## Hf3Al7Si2 [I-4m2], (114) surface plane
DFT-r2SCAN results
E_surf: 1.6 J m⁻²